DFT results

## rock-salt gallium phosphide
GFN1-xTB (tight binding) results
VRH shear modulus G: 35.69 GPa
VRH-averaged elastic modulus E: 93.28 GPa
energy difference ΔE with respect to the zincblende phase: 350.7 meV atom⁻¹
Poisson's ratio (Hill): 0.307
longitudinal wave speed cL in a polycrystal: 5.340 km s⁻¹
polycrystalline shear wave velocity: 2.819 km s⁻¹
expt.: GaP (F-43m): shear modulus 56.5 GPa, Young's modulus 142 GPa, Poisson's ratio 0.31 (single crystal), longitudinal speed of sound 6.33 km/s, transverse speed of sound 3.75 km/s

## Sr2AlBiO6 (P4/mmm)
MACE-MPA-0 (machine-learned potential) results
VRH shear modulus G: 83.92 GPa
VRH-averaged elastic modulus E: 206.3 GPa
elastic stiffness coefficient c11: 249.8 GPa
elastic stiffness coefficient c12: 56.64 GPa
elastic stiffness coefficient c13: 69.34 GPa
elastic stiffness coefficient c33: 252.6 GPa

## scandium aluminate (ScAlO3) (R3c)
SevenNet-l3i5+D3(BJ) (machine-learned potential) results
VRH shear modulus G: 98.87 GPa
VRH-averaged elastic modulus E: 253.5 GPa
elastic stiffness coefficient c11: 372.3 GPa
elastic stiffness coefficient c12: 174.8 GPa
elastic stiffness coefficient c13: 112.0 GPa
elastic stiffness coefficient c33: 254.8 GPa
expt.: ScAlO3 (perovskite, Pnma): shear modulus 140 GPa (isotropic aggregate)

## Co2Ni2GeSi3 (Pm)
SevenNet-l3i5 (machine-learned potential) results
remark: doubtful: it relaxed to a cell whose proportions differ from the given one's by over 8%
VRH shear modulus G: 47.53 GPa
VRH-averaged elastic modulus E: 130.2 GPa

## Pb2HfTiO6 (P4mm)
SevenNet-0 (machine-learned potential) results
VRH shear modulus G: 43.05 GPa
VRH-averaged elastic modulus E: 112.9 GPa
total energy with respect to the Amm2 structure: -10.39 meV atom⁻¹

## Ta2WMoP4 (P3m1)
PET-OMat-S (machine-learned potential) results
VRH shear modulus G: 132.9 GPa
VRH-averaged elastic modulus E: 328.5 GPa
elastic stiffness coefficient c11: 312.9 GPa
elastic stiffness coefficient c12: 119.0 GPa
elastic stiffness coefficient c13: 143.1 GPa
elastic stiffness coefficient c33: 472.4 GPa

## wurtzite HgTe (P63mc), on the lattice of CdTe
DFT (PBEsol) results
remark: doubtful
VRH shear modulus G: 12.62 GPa
VRH-averaged elastic modulus E: 34.56 GPa
elastic stiffness coefficient c11: 61.51 GPa
elastic stiffness coefficient c12: 40.19 GPa
elastic stiffness coefficient c13: 29.68 GPa
elastic stiffness coefficient c33: 75.39 GPa
expt.: unstrained HgTe (F-43m): shear modulus 14.6 GPa (290 K, Hill average from single-crystal stiffnesses), Young's modulus 39.4 GPa (290 K, Hill average from single-crystal stiffnesses)

## Pt4Bi7Sb (R3)
SevenNet-l3i5 (machine-learned potential) results
VRH shear modulus G: 14.25 GPa
VRH-averaged elastic modulus E: 40.55 GPa
elastic stiffness coefficient c11: 104.5 GPa
elastic stiffness coefficient c12: 77.45 GPa
elastic stiffness coefficient c13: 78.20 GPa
elastic stiffness coefficient c33: 111.0 GPa

## ZnCd3Se2Te2 (P3m1)
DFT (PBE) results
VRH shear modulus G: 13.38 GPa
VRH-averaged elastic modulus E: 36.14 GPa
elastic stiffness coefficient c11: 56.38 GPa
elastic stiffness coefficient c12: 33.16 GPa
elastic stiffness coefficient c13: 27.85 GPa
elastic stiffness coefficient c33: 72.58 GPa

## In2AlP3 (P3m1)
PET-OMAD-S+D3(BJ) (machine-learned potential) results
VRH shear modulus G: 32.87 GPa
VRH-averaged elastic modulus E: 85.97 GPa
elastic stiffness coefficient c11: 124.8 GPa
elastic stiffness coefficient c12: 52.54 GPa
elastic stiffness coefficient c13: 44.32 GPa
elastic stiffness coefficient c33: 138.3 GPa

## ZrMoS8 (P422)
SevenNet-l3i5 (machine-learned potential) results
VRH shear modulus G: 25.64 GPa
VRH-averaged elastic modulus E: 65.95 GPa
elastic stiffness coefficient c11: 88.30 GPa
elastic stiffness coefficient c12: 50.46 GPa
elastic stiffness coefficient c13: 17.04 GPa
elastic stiffness coefficient c33: 116.8 GPa

## SrCaSn2O6 (P4/mmm)
rigid-ion Morse (force field) results
VRH shear modulus G: 92.54 GPa
VRH-averaged elastic modulus E: 232.0 GPa
elastic stiffness coefficient c11: 299.9 GPa
elastic stiffness coefficient c12: 86.68 GPa
elastic stiffness coefficient c13: 84.96 GPa
elastic stiffness coefficient c33: 300.6 GPa

## Ti2AgCu3Al2 (Pm)
PET-OMat-S (machine-learned potential) results
VRH shear modulus G: 40.68 GPa
VRH-averaged elastic modulus E: 109.4 GPa
Poisson's ratio (Hill): 0.345
longitudinal wave speed cL in a polycrystal: 5.216 km s⁻¹
polycrystalline shear wave velocity: 2.536 km s⁻¹
Debye temperature ΘD from the average sound velocity: 346.2 K

## CaCd2AsBi (P3m1)
PET-OMAD-S (machine-learned potential) results
VRH shear modulus G: 17.57 GPa
VRH-averaged elastic modulus E: 46.31 GPa
elastic stiffness coefficient c11: 75.02 GPa
elastic stiffness coefficient c12: 33.32 GPa
elastic stiffness coefficient c13: 26.62 GPa
elastic stiffness coefficient c33: 61.36 GPa

## β-molybdenum disilicide
DFT (PBE) results
VRH shear modulus G: 149.5 GPa
VRH-averaged elastic modulus E: 361.4 GPa
elastic stiffness coefficient c11: 405.4 GPa
elastic stiffness coefficient c12: 73.28 GPa
elastic stiffness coefficient c13: 123.2 GPa
elastic stiffness coefficient c33: 415.0 GPa
expt.: MoSi2 (I4/mmm): Young's modulus 405 GPa (ceramic, about 5% porosity); MoSi2 (tetragonal, I4/mmm): shear modulus 164.8 GPa (about 95% dense, 5.991 g/cc)

## Co2PtPd2Ni3 (Pmm2)
PET-OMat-S (machine-learned potential) results
VRH shear modulus G: 84.24 GPa
VRH-averaged elastic modulus E: 217.2 GPa
Poisson's ratio (Hill): 0.289
longitudinal wave speed cL in a polycrystal: 4.973 km s⁻¹
polycrystalline shear wave velocity: 2.708 km s⁻¹
Debye temperature ΘD from the average sound velocity: 385.6 K

## Al4PAs2Sb (Pm)
MACE-MPA-0 (machine-learned potential) results
VRH shear modulus G: 34.31 GPa
VRH-averaged elastic modulus E: 89.44 GPa

## Nowotny–Juza lithium zinc nitride
MACE-MPA-0 (machine-learned potential) results
VRH shear modulus G: 80.70 GPa
VRH-averaged elastic modulus E: 198.0 GPa
elastic stiffness coefficient c11: 256.6 GPa
elastic stiffness coefficient c12: 52.85 GPa
elastic stiffness coefficient c44: 69.02 GPa
Poisson's ratio (Hill): 0.227

## GeSi2 (P-3m1)
DFT (PBE) results
VRH shear modulus G: 57.33 GPa
VRH-averaged elastic modulus E: 138.6 GPa
elastic stiffness coefficient c11: 163.3 GPa
elastic stiffness coefficient c12: 42.08 GPa
elastic stiffness coefficient c13: 32.95 GPa

## SnSi11 (R3)
PET-OMat-S (machine-learned potential) results
VRH shear modulus G: 54.08 GPa
VRH-averaged elastic modulus E: 132.4 GPa
elastic stiffness coefficient c11: 155.9 GPa
elastic stiffness coefficient c12: 48.64 GPa
elastic stiffness coefficient c13: 31.99 GPa
elastic stiffness coefficient c33: 182.6 GPa

## NaInGeF6 (F-43m)
PET-MAD-S 1.6 (machine-learned potential) results
VRH shear modulus G: 13.46 GPa
VRH-averaged elastic modulus E: 35.76 GPa
elastic stiffness coefficient c11: 59.06 GPa
elastic stiffness coefficient c12: 22.59 GPa
elastic stiffness coefficient c44: 10.96 GPa

## PdNi3Si2 (P-3m1)
PET-OMat-S (machine-learned potential) results
VRH shear modulus G: 61.05 GPa
VRH-averaged elastic modulus E: 165.2 GPa
elastic stiffness coefficient c11: 310.8 GPa
elastic stiffness coefficient c12: 199.8 GPa
elastic stiffness coefficient c13: 122.9 GPa
elastic stiffness coefficient c33: 229.0 GPa

## TiHf2NbO8 (Cmm2)
PET-OMat-S (machine-learned potential) results
VRH shear modulus G: 95.80 GPa
VRH-averaged elastic modulus E: 249.2 GPa
Poisson's ratio (Hill): 0.301
longitudinal wave speed cL in a polycrystal: 6.860 km s⁻¹
polycrystalline shear wave velocity: 3.662 km s⁻¹
Debye temperature ΘD from the average sound velocity: 530.2 K

## Ga3PAsSb (P3m1)
DFT (PBEsol) results
remark: doubtful
VRH shear modulus G: 36.82 GPa
VRH-averaged elastic modulus E: 92.94 GPa
elastic stiffness coefficient c11: 116.5 GPa
elastic stiffness coefficient c12: 43.53 GPa
elastic stiffness coefficient c13: 32.58 GPa
elastic stiffness coefficient c33: 136.0 GPa